Q: What does scalar-relativistic MP2 give for an isolated pair of neutral Tc and Tl atoms (lowest electronic state found, head-on collision, by centre-of-mass energy) (remark: not checked against measurements)?
A: The minimum interatomic separation R_min in a collision at 300 eV is 0.988 Å.

Task: estimate the scalar-relativistic Hartree-Fock result for a two-atom system of uncharged Os and Pt in free space (head-on approach along the lowest potential curve found, at the stated c.m. energy) (remark: not checked against measurements; lacks spin-orbit coupling, which matters here).
Answer: minimum interatomic separation R_min in a collision at 1 eV 2.047 Å, minimum interatomic separation R_min in a collision at 3 eV 1.941 Å, minimum interatomic separation R_min in a collision at 10 eV 1.736 Å, minimum interatomic separation R_min in a collision at 30 eV 1.497 Å, minimum interatomic separation R_min in a collision at 100 eV 1.236 Å and minimum interatomic separation R_min in a collision at 300 eV 1.009 Å

Task: estimate the scalar-relativistic LDA result for an isolated neutral As–As atom pair (head-on approach along the lowest potential curve found, at the stated c.m. energy) (remark: not checked against measurements).
Answer: minimum interatomic separation R_min in a collision at 1000 eV 0.594 Å and minimum interatomic separation R_min in a collision at 3000 eV 0.4138 Å

Q: What does scalar-relativistic MP2 give for an isolated pair of neutral Ca and Sb atoms (lowest electronic state found, head-on collision, by centre-of-mass energy) (remark: not checked against measurements)?
A: The minimum interatomic separation R_min in a collision at 1 eV is 2.287 Å, the minimum interatomic separation R_min in a collision at 3 eV is 2.087 Å, the minimum interatomic separation R_min in a collision at 10 eV is 1.768 Å, the minimum interatomic separation R_min in a collision at 30 eV is 1.464 Å, the minimum interatomic separation R_min in a collision at 100 eV is 1.145 Å and the minimum interatomic separation R_min in a collision at 300 eV is 0.856 Å.

Q: What does scalar-relativistic Hartree-Fock give for an isolated pair of neutral Rb and W atoms (lowest electronic state found, head-on collision, by centre-of-mass energy) (remark: not checked against measurements)?
A: The minimum interatomic separation R_min in a collision at 300 eV is 0.943 Å, the minimum interatomic separation R_min in a collision at 1000 eV is 0.692 Å and the minimum interatomic separation R_min in a collision at 3000 eV is 0.510 Å.

Task: estimate the scalar-relativistic CCSD(T) result for a two-atom system of uncharged Cd and Hf in free space (head-on approach along the lowest potential curve found, at the stated c.m. energy) (remark: not checked against measurements).
Answer: minimum interatomic separation R_min in a collision at 300 eV 0.963 Å

Q: What does scalar-relativistic LDA give for a two-atom system of uncharged P and In in free space (head-on approach along the lowest potential curve found, at the stated c.m. energy) (remark: not checked against measurements)?
A: The minimum interatomic separation R_min in a collision at 1 eV is 1.786 Å, the minimum interatomic separation R_min in a collision at 3 eV is 1.695 Å, the minimum interatomic separation R_min in a collision at 10 eV is 1.519 Å, the minimum interatomic separation R_min in a collision at 30 eV is 1.291 Å, the minimum interatomic separation R_min in a collision at 100 eV is 1.018 Å and the minimum interatomic separation R_min in a collision at 300 eV is 0.792 Å.

Q: What does scalar-relativistic ωB97M-V give for a two-atom system of uncharged F and Ru in free space (head-on approach along the lowest potential curve found, at the stated c.m. energy) (remark: not checked against measurements)?
A: The minimum interatomic separation R_min in a collision at 1 eV is 1.417 Å, the minimum interatomic separation R_min in a collision at 3 eV is 1.366 Å, the minimum interatomic separation R_min in a collision at 10 eV is 1.251 Å, the minimum interatomic separation R_min in a collision at 30 eV is 1.083 Å, the minimum interatomic separation R_min in a collision at 100 eV is 0.854 Å and the minimum interatomic separation R_min in a collision at 300 eV is 0.658 Å.

Task: estimate the scalar-relativistic MP2 result for an isolated pair of neutral Ne and Ir atoms (lowest electronic state found, head-on collision, by centre-of-mass energy) (remark: not checked against measurements).
Answer: minimum interatomic separation R_min in a collision at 300 eV 0.731 Å, minimum interatomic separation R_min in a collision at 1000 eV 0.520 Å and minimum interatomic separation R_min in a collision at 3000 eV 0.3561 Å

Q: What does scalar-relativistic Hartree-Fock give for a two-atom system of uncharged Rb and Hf in free space (head-on approach along the lowest potential curve found, at the stated c.m. energy) (remark: not checked against measurements)?
A: The minimum interatomic separation R_min in a collision at 300 eV is 0.936 Å, the minimum interatomic separation R_min in a collision at 1000 eV is 0.686 Å and the minimum interatomic separation R_min in a collision at 3000 eV is 0.507 Å.

Q: What does scalar-relativistic MP2 give for an isolated pair of neutral N and Si atoms (lowest electronic state found, head-on collision, by centre-of-mass energy) (remark: not checked against measurements)?
A: The minimum interatomic separation R_min in a collision at 1000 eV is 0.3051 Å.

Q: What does scalar-relativistic MP2 give for a two-atom system of uncharged Y and Ba in free space (head-on approach along the lowest potential curve found, at the stated c.m. energy) (remark: not checked against measurements)?
A: The minimum interatomic separation R_min in a collision at 1 eV is 2.692 Å, the minimum interatomic separation R_min in a collision at 10 eV is 1.923 Å, the minimum interatomic separation R_min in a collision at 30 eV is 1.617 Å, the minimum interatomic separation R_min in a collision at 100 eV is 1.280 Å, the minimum interatomic separation R_min in a collision at 300 eV is 0.980 Å and the minimum interatomic separation R_min in a collision at 1000 eV is 0.708 Å.

Q: What does scalar-relativistic ωB97M-V give for a two-atom system of uncharged Si and Co in free space (head-on approach along the lowest potential curve found, at the stated c.m. energy) (remark: not checked against measurements)?
A: The minimum interatomic separation R_min in a collision at 1 eV is 1.598 Å, the minimum interatomic separation R_min in a collision at 3 eV is 1.510 Å, the minimum interatomic separation R_min in a collision at 10 eV is 1.332 Å, the minimum interatomic separation R_min in a collision at 30 eV is 1.115 Å, the minimum interatomic separation R_min in a collision at 100 eV is 0.878 Å and the minimum interatomic separation R_min in a collision at 300 eV is 0.672 Å.

Task: estimate the scalar-relativistic r2SCAN result for an isolated pair of neutral Mn and Re atoms (lowest electronic state found, head-on collision, by centre-of-mass energy) (remark: not checked against measurements).
Answer: minimum interatomic separation R_min in a collision at 300 eV 0.842 Å, minimum interatomic separation R_min in a collision at 1000 eV 0.637 Å and minimum interatomic separation R_min in a collision at 3000 eV 0.4608 Å

Q: What does scalar-relativistic PBE0 give for a two-atom system of uncharged F and Au in free space (head-on approach along the lowest potential curve found, at the stated c.m. energy) (remark: not checked against measurements)?
A: The minimum interatomic separation R_min in a collision at 1000 eV is 0.511 Å and the minimum interatomic separation R_min in a collision at 3000 eV is 0.3475 Å.

Q: What does scalar-relativistic ωB97M-V give for a two-atom system of uncharged Te and Os in free space (head-on approach along the lowest potential curve found, at the stated c.m. energy) (remark: not checked against measurements)?
A: The minimum interatomic separation R_min in a collision at 300 eV is 1.010 Å, the minimum interatomic separation R_min in a collision at 1000 eV is 0.756 Å and the minimum interatomic separation R_min in a collision at 3000 eV is 0.557 Å.

Q: What does scalar-relativistic ωB97M-V give for an isolated pair of neutral Cs and La atoms (lowest electronic state found, head-on collision, by centre-of-mass energy) (remark: not checked against measurements)?
A: The minimum interatomic separation R_min in a collision at 1000 eV is 0.752 Å and the minimum interatomic separation R_min in a collision at 3000 eV is 0.538 Å.

Task: estimate the scalar-relativistic LDA result for a two-atom system of uncharged In and Au in free space (head-on approach along the lowest potential curve found, at the stated c.m. energy) (remark: not checked against measurements).
Answer: minimum interatomic separation R_min in a collision at 1 eV 1.929 Å, minimum interatomic separation R_min in a collision at 3 eV 1.864 Å, minimum interatomic separation R_min in a collision at 10 eV 1.720 Å, minimum interatomic separation R_min in a collision at 30 eV 1.524 Å, minimum interatomic separation R_min in a collision at 100 eV 1.262 Å and minimum interatomic separation R_min in a collision at 300 eV 1.009 Å

Q: What does scalar-relativistic r2SCAN give for a two-atom system of uncharged H and Lu in free space (head-on approach along the lowest potential curve found, at the stated c.m. energy) (remark: not checked against measurements)?
A: The minimum interatomic separation R_min in a collision at 1 eV is 1.251 Å, the minimum interatomic separation R_min in a collision at 3 eV is 1.161 Å, the minimum interatomic separation R_min in a collision at 10 eV is 0.977 Å, the minimum interatomic separation R_min in a collision at 30 eV is 0.760 Å, the minimum interatomic separation R_min in a collision at 100 eV is 0.537 Å and the minimum interatomic separation R_min in a collision at 300 eV is 0.3634 Å.

Task: estimate the scalar-relativistic ωB97M-V result for a two-atom system of uncharged Ar and Sc in free space (head-on approach along the lowest potential curve found, at the stated c.m. energy) (remark: not checked against measurements).
Answer: minimum interatomic separation R_min in a collision at 1 eV 2.285 Å, minimum interatomic separation R_min in a collision at 3 eV 1.952 Å, minimum interatomic separation R_min in a collision at 10 eV 1.621 Å, minimum interatomic separation R_min in a collision at 30 eV 1.309 Å, minimum interatomic separation R_min in a collision at 100 eV 0.967 Å and minimum interatomic separation R_min in a collision at 300 eV 0.721 Å

Q: What does scalar-relativistic Hartree-Fock give for a two-atom system of uncharged C and Sc in free space (head-on approach along the lowest potential curve found, at the stated c.m. energy) (remark: not checked against measurements)?
A: The minimum interatomic separation R_min in a collision at 3 eV is 1.415 Å, the minimum interatomic separation R_min in a collision at 10 eV is 1.163 Å, the minimum interatomic separation R_min in a collision at 30 eV is 0.942 Å, the minimum interatomic separation R_min in a collision at 100 eV is 0.723 Å, the minimum interatomic separation R_min in a collision at 300 eV is 0.526 Å and the minimum interatomic separation R_min in a collision at 1000 eV is 0.3245 Å.

Task: estimate the scalar-relativistic Hartree-Fock result for a two-atom system of uncharged Ar and Cu in free space (head-on approach along the lowest potential curve found, at the stated c.m. energy) (remark: not checked against measurements).
Answer: minimum interatomic separation R_min in a collision at 1 eV 2.268 Å, minimum interatomic separation R_min in a collision at 3 eV 1.818 Å, minimum interatomic separation R_min in a collision at 10 eV 1.485 Å, minimum interatomic separation R_min in a collision at 30 eV 1.213 Å, minimum interatomic separation R_min in a collision at 100 eV 0.922 Å and minimum interatomic separation R_min in a collision at 300 eV 0.701 Å

Q: What does scalar-relativistic ωB97M-V give for a two-atom system of uncharged S and I in free space (head-on approach along the lowest potential curve found, at the stated c.m. energy) (remark: not checked against measurements)?
A: The minimum interatomic separation R_min in a collision at 1000 eV is 0.583 Å and the minimum interatomic separation R_min in a collision at 3000 eV is 0.3913 Å.

Q: What does scalar-relativistic r2SCAN give for an isolated pair of neutral Ti and Pb atoms (lowest electronic state found, head-on collision, by centre-of-mass energy) (remark: not checked against measurements; r2SCAN's free Ti atom has a configuration that isn't the lowest in CCSD(T); lacks spin-orbit coupling, which matters here)?
A: The minimum interatomic separation R_min in a collision at 1 eV is 2.082 Å, the minimum interatomic separation R_min in a collision at 3 eV is 1.952 Å, the minimum interatomic separation R_min in a collision at 10 eV is 1.720 Å, the minimum interatomic separation R_min in a collision at 30 eV is 1.465 Å and the minimum interatomic separation R_min in a collision at 100 eV is 1.162 Å.

Task: estimate the scalar-relativistic PBE0 result for an isolated pair of neutral Mg and Mo atoms (lowest electronic state found, head-on collision, by centre-of-mass energy) (remark: not checked against measurements).
Answer: minimum interatomic separation R_min in a collision at 1 eV 2.213 Å, minimum interatomic separation R_min in a collision at 3 eV 1.974 Å, minimum interatomic separation R_min in a collision at 10 eV 1.605 Å, minimum interatomic separation R_min in a collision at 30 eV 1.292 Å, minimum interatomic separation R_min in a collision at 100 eV 0.992 Å and minimum interatomic separation R_min in a collision at 300 eV 0.723 Å

Task: estimate the scalar-relativistic Hartree-Fock result for a two-atom system of uncharged V and Ni in free space (head-on approach along the lowest potential curve found, at the stated c.m. energy) (remark: not checked against measurements).
Answer: minimum interatomic separation R_min in a collision at 3 eV 1.970 Å, minimum interatomic separation R_min in a collision at 10 eV 1.536 Å, minimum interatomic separation R_min in a collision at 30 eV 1.185 Å, minimum interatomic separation R_min in a collision at 100 eV 0.920 Å, minimum interatomic separation R_min in a collision at 300 eV 0.705 Å and minimum interatomic separation R_min in a collision at 1000 eV 0.514 Å

Q: What does scalar-relativistic CCSD(T) give for a two-atom system of uncharged Cl and Y in free space (head-on approach along the lowest potential curve found, at the stated c.m. energy) (remark: not checked against measurements)?
A: The minimum interatomic separation R_min in a collision at 1 eV is 1.772 Å, the minimum interatomic separation R_min in a collision at 3 eV is 1.712 Å, the minimum interatomic separation R_min in a collision at 10 eV is 1.568 Å, the minimum interatomic separation R_min in a collision at 30 eV is 1.353 Å, the minimum interatomic separation R_min in a collision at 300 eV is 0.796 Å and the minimum interatomic separation R_min in a collision at 1000 eV is 0.538 Å.

Q: What does scalar-relativistic PBE0 give for a two-atom system of uncharged N and Rh in free space (head-on approach along the lowest potential curve found, at the stated c.m. energy) (remark: not checked against measurements)?
A: The minimum interatomic separation R_min in a collision at 1 eV is 1.294 Å, the minimum interatomic separation R_min in a collision at 3 eV is 1.246 Å, the minimum interatomic separation R_min in a collision at 10 eV is 1.140 Å, the minimum interatomic separation R_min in a collision at 30 eV is 0.995 Å, the minimum interatomic separation R_min in a collision at 100 eV is 0.805 Å and the minimum interatomic separation R_min in a collision at 300 eV is 0.628 Å.

Q: What does scalar-relativistic ωB97M-V give for a two-atom system of uncharged Cr and Cu in free space (head-on approach along the lowest potential curve found, at the stated c.m. energy) (remark: not checked against measurements)?
A: The minimum interatomic separation R_min in a collision at 1 eV is 1.787 Å, the minimum interatomic separation R_min in a collision at 3 eV is 1.659 Å, the minimum interatomic separation R_min in a collision at 10 eV is 1.437 Å, the minimum interatomic separation R_min in a collision at 30 eV is 1.198 Å, the minimum interatomic separation R_min in a collision at 100 eV is 0.941 Å and the minimum interatomic separation R_min in a collision at 300 eV is 0.720 Å.

Q: What does scalar-relativistic LDA give for a two-atom system of uncharged Si and Ru in free space (head-on approach along the lowest potential curve found, at the stated c.m. energy) (remark: not checked against measurements)?
A: The minimum interatomic separation R_min in a collision at 1000 eV is 0.523 Å and the minimum interatomic separation R_min in a collision at 3000 eV is 0.3543 Å.

Task: estimate the scalar-relativistic Hartree-Fock result for a two-atom system of uncharged Ag and Au in free space (head-on approach along the lowest potential curve found, at the stated c.m. energy) (remark: not checked against measurements).
Answer: minimum interatomic separation R_min in a collision at 1000 eV 0.750 Å and minimum interatomic separation R_min in a collision at 3000 eV 0.552 Å

Task: estimate the scalar-relativistic r2SCAN result for a two-atom system of uncharged P and Cr in free space (head-on approach along the lowest potential curve found, at the stated c.m. energy) (remark: not checked against measurements).
Answer: minimum interatomic separation R_min in a collision at 1000 eV 0.4539 Å and minimum interatomic separation R_min in a collision at 3000 eV 0.2985 Å